Simulation summary

NiPt3 (Imm2)
functional: r²SCAN
unscreened plasma energy of free electrons: 6.03 eV
least unscreened plasma energy over polarisations: 5.01 eV
plasmonic quality −ε1/ε2 at 633 nm: 0.73
sunlight absorbed by an opaque piece: 27 %
daylight through a 10 nm film: 20 %
width of hyperbolic range: 0.00 eV

Mn3MoV2 (P4/mmm)
functional: r²SCAN
unscreened plasma energy of free electrons: 4.65 eV
least unscreened plasma energy over polarisations: 4.24 eV
lowest plasmon: 11.48 eV
sunlight absorbed by an opaque piece: 43 %
daylight through a 10 nm film: 24 %
width of hyperbolic range: 0.00 eV

Er2Ni12P7 (P-6)
functional: r²SCAN
unscreened plasma energy of free electrons: 1.92 eV
least unscreened plasma energy over polarisations: 1.21 eV
lowest plasmon: 19.99 eV
plasmonic quality −ε1/ε2 at 633 nm: 0.01
sunlight absorbed by an opaque piece: 46 %
daylight through a 10 nm film: 33 %

Ga2NTa3 (P4_132)
functional: r²SCAN
unscreened plasma energy of free electrons: 1.92 eV
lowest plasmon: 20.16 eV
sunlight absorbed by an opaque piece: 43 %
daylight through a 10 nm film: 20 %
mean interband ε2 from 800 to 2500 nm: 51

LaScTiIr2 (I-4m2)
functional: r²SCAN
unscreened plasma energy of free electrons: 2.49 eV
least unscreened plasma energy over polarisations: 2.39 eV
lowest plasmon: 11.70 eV
sunlight absorbed by an opaque piece: 45 %
daylight through a 10 nm film: 24 %
width of hyperbolic range: 0.00 eV

Pt15AlSn4 (P4/mmm)
functional: r²SCAN
unscreened plasma energy of free electrons: 2.01 eV
least unscreened plasma energy over polarisations: 1.15 eV
lowest plasmon: 22.52 eV
sunlight absorbed by an opaque piece: 42 %
daylight through a 10 nm film: 10 %
width of hyperbolic range: 0.00 eV

CuInN2Zr4 (P-6m2)
functional: r²SCAN
unscreened plasma energy of free electrons: 3.25 eV
least unscreened plasma energy over polarisations: 2.05 eV
lowest plasmon: 14.67 eV
sunlight absorbed by an opaque piece: 44 %
daylight through a 10 nm film: 27 %
width of hyperbolic range: 0.00 eV

Co4PtTi (F-43m)
functional: r²SCAN
unscreened plasma energy of free electrons: 3.49 eV
lowest plasmon: 9.00 eV
plasmonic quality −ε1/ε2 at 633 nm: 0.26
sunlight absorbed by an opaque piece: 36 %
daylight through a 10 nm film: 20 %
mean interband ε2 from 800 to 2500 nm: 59

AlCr4Hf (F-43m)
functional: r²SCAN
unscreened plasma energy of free electrons: 2.10 eV
lowest plasmon: 17.93 eV
sunlight absorbed by an opaque piece: 43 %
daylight through a 10 nm film: 19 %
mean interband ε2 from 800 to 2500 nm: 39

B4MnTa (P6/mmm)
functional: r²SCAN
unscreened plasma energy of free electrons: 5.85 eV
least unscreened plasma energy over polarisations: 5.63 eV
lowest plasmon: 23.93 eV
sunlight absorbed by an opaque piece: 42 %
daylight through a 10 nm film: 26 %
width of hyperbolic range: 0.00 eV

Mg4Pd4Y3 (Immm)
functional: r²SCAN
unscreened plasma energy of free electrons: 3.68 eV
least unscreened plasma energy over polarisations: 3.36 eV
lowest plasmon: 10.91 eV
plasmonic quality −ε1/ε2 at 633 nm: 1.0
sunlight absorbed by an opaque piece: 31 %
daylight through a 10 nm film: 37 %

LaZrAl4 (F-43m)
functional: r²SCAN
unscreened plasma energy of free electrons: 2.69 eV
lowest plasmon: 14.36 eV
sunlight absorbed by an opaque piece: 40 %
daylight through a 10 nm film: 15 %
mean interband ε2 from 800 to 2500 nm: 39

Ag2Ba (P6/mmm)
functional: r²SCAN
unscreened plasma energy of free electrons: 4.06 eV
least unscreened plasma energy over polarisations: 3.26 eV
lowest plasmon: 7.62 eV
plasmonic quality −ε1/ε2 at 633 nm: 0.63
sunlight absorbed by an opaque piece: 43 %
daylight through a 10 nm film: 41 %

FeGaV6 (Pm-3)
functional: r²SCAN
unscreened plasma energy of free electrons: 3.10 eV
lowest plasmon: 20.31 eV
plasmonic quality −ε1/ε2 at 633 nm: 0.32
sunlight absorbed by an opaque piece: 33 %
daylight through a 10 nm film: 16 %
mean interband ε2 from 800 to 2500 nm: 72

MgRu6Sc5 (Immm)
functional: r²SCAN
unscreened plasma energy of free electrons: 5.18 eV
least unscreened plasma energy over polarisations: 4.53 eV
lowest plasmon: 11.05 eV
plasmonic quality −ε1/ε2 at 633 nm: 0.66
sunlight absorbed by an opaque piece: 34 %
daylight through a 10 nm film: 52 %

Cu2Rh3Y (P6/mmm)
functional: r²SCAN
unscreened plasma energy of free electrons: 3.79 eV
least unscreened plasma energy over polarisations: 3.72 eV
lowest plasmon: 8.83 eV
plasmonic quality −ε1/ε2 at 633 nm: 0.53
sunlight absorbed by an opaque piece: 31 %
daylight through a 10 nm film: 20 %

CSe2Ta2 (R-3m)
functional: r2SCAN+rVV10
unscreened plasma energy of free electrons: 3.29 eV
least unscreened plasma energy over polarisations: 1.11 eV
lowest plasmon: 21.93 eV
sunlight absorbed by an opaque piece: 52 %
daylight through a 10 nm film: 48 %
width of hyperbolic range: 0.23 eV

SrMg2AuSn (I4mm)
functional: r²SCAN
unscreened plasma energy of free electrons: 4.66 eV
least unscreened plasma energy over polarisations: 3.93 eV
lowest plasmon: 10.97 eV
sunlight absorbed by an opaque piece: 44 %
daylight through a 10 nm film: 22 %
width of hyperbolic range: 0.00 eV

AlRhZr (Pnma)
functional: r²SCAN
unscreened plasma energy of free electrons: 3.45 eV
least unscreened plasma energy over polarisations: 2.72 eV
lowest plasmon: 16.13 eV
sunlight absorbed by an opaque piece: 42 %
daylight through a 10 nm film: 22 %
width of hyperbolic range: 0.00 eV

Ti4Sn2N (Pbam)
functional: r²SCAN
unscreened plasma energy of free electrons: 3.09 eV
least unscreened plasma energy over polarisations: 1.92 eV
lowest plasmon: 15.76 eV
sunlight absorbed by an opaque piece: 47 %
daylight through a 10 nm film: 26 %
width of hyperbolic range: 0.00 eV

Ni4Pt3V2 (C2/m)
functional: r²SCAN
unscreened plasma energy of free electrons: 2.74 eV
least unscreened plasma energy over polarisations: 2.34 eV
plasmonic quality −ε1/ε2 at 633 nm: 0.25
sunlight absorbed by an opaque piece: 31 %
daylight through a 10 nm film: 9 %
width of hyperbolic range: 0.00 eV

PPd5Sn (P4/mmm)
functional: r²SCAN
unscreened plasma energy of free electrons: 4.59 eV
least unscreened plasma energy over polarisations: 4.46 eV
lowest plasmon: 16.44 eV
plasmonic quality −ε1/ε2 at 633 nm: 0.12
sunlight absorbed by an opaque piece: 40 %
daylight through a 10 nm film: 22 %

Pd2RhY3 (Cmmm)
functional: r²SCAN
unscreened plasma energy of free electrons: 5.58 eV
least unscreened plasma energy over polarisations: 5.49 eV
lowest plasmon: 11.18 eV
plasmonic quality −ε1/ε2 at 633 nm: 0.59
sunlight absorbed by an opaque piece: 39 %
daylight through a 10 nm film: 45 %

Mn2GaC (R-3m)
functional: r²SCAN
unscreened plasma energy of free electrons: 2.53 eV
least unscreened plasma energy over polarisations: 1.93 eV
lowest plasmon: 13.18 eV
sunlight absorbed by an opaque piece: 44 %
daylight through a 10 nm film: 16 %
width of hyperbolic range: 0.00 eV